First-principles data

[r2SCAN] reconstructed β-Si3N4(0001) surface, free of adsorbates, one impact of a neutral 25 eV N atom, normal incidence, impact line 1.78 Å from a N atom 0.8 Å below the top and 0.46 Å from a Si atom 1.9 Å below the top, slab at 0 K (remark: not checked against measurements; one trajectory, not a mean): lasting energy change (of the relaxed slab holding the N and whatever left it, at rest, over the untouched slab and the free projectile) = -1.26 eV
[PBEsol on r²SCAN geometries] SiO2 α-quartz (0001) with 9.7 geminal Si–OH per nm², following replacement of 6.3 OH per nm² with F, one impact of a neutral 50 eV Ar atom, at normal incidence, lateral offsets 0.42 Å from F at the top and 1.70 Å from H 0.1 Å down from the top, surface at 0 K (remark: not checked against measurements; a longer run might end differently; one trajectory, not a mean): lasting energy change (of the relaxed slab and whatever left it, at rest, over the untouched slab and the free projectile) = 0.28 eV
[r2SCAN] clean Cu(111) surface, one impact of a neutral 5 eV F atom, normal incidence, impact parameters 0.71 Å and 1.90 Å to two topmost Cu atoms, T = 0 K (remark: not checked against measurements; a longer run might end differently; one trajectory, not a mean): lasting energy change (of the relaxed slab holding the F and whatever left it, at rest, over the untouched slab and the free projectile) = -3.88 eV
[r2SCAN] Br-Si(100)(2×1) with one Si-Br bond on each dimer atom, one impact of a neutral 25 eV Kr atom, polar angle 0°, aim 0.1 Å from highest Si, trajectory clearing Br at 2.1 Å above the top by 0.77 Å and Si at the top by 0.10 Å, T_slab = 0 K (remark: not checked against measurements; one trajectory, not a mean): lasting energy change (of the relaxed slab and whatever left it, at rest, over the untouched slab and the free projectile) = 5.82 eV
[r²SCAN+rVV10 on r²SCAN geometries] fluorinated monoclinic HfO2(-111), with 18.3 F per nm², after adding 3.1 HF per nm², one impact of a neutral 25 eV Ar atom, straight down the normal, aimed 1.60 Å off the F atom sitting 2.5 Å below the top and 0.76 Å off the F atom sitting 3.6 Å below the top, slab at 0 K (remark: not checked against measurements; one trajectory, not a mean; too near zero to tell its sign): lasting energy change (of the relaxed slab and whatever left it, at rest, over the untouched slab and the free projectile) = 0.10 eV
[r²SCAN+rVV10 on r²SCAN geometries] p(2×2) buckled-dimer model of the bare Si0.5Ge0.5(100) surface, one impact of a neutral 25 eV Ar atom, incidence 0° from the normal, target 0.1 Å from the centre of the widest open gap between the top atoms, straight path 0.51 Å from Ge located 2.9 Å below the top and 1.52 Å from Ge located 4.3 Å below the top, T_slab = 0 K (remark: not checked against measurements; one trajectory, not a mean; too near zero to tell its sign): lasting energy change (of the relaxed slab and whatever left it, at rest, over the untouched slab and the free projectile) = 0.05 eV
[r2SCAN] initially bare TiN(100), after 5.6 exchanges per nm² of N for O, one impact of a neutral 25 eV Ar atom, at normal incidence, lateral offsets 1.02 Å from O at the top and 1.35 Å from Ti 0.2 Å down from the top, surface at 0 K (remark: not checked against measurements; one trajectory, not a mean): lasting energy change (of the relaxed slab and whatever left it, at rest, over the untouched slab and the free projectile) = 1.80 eV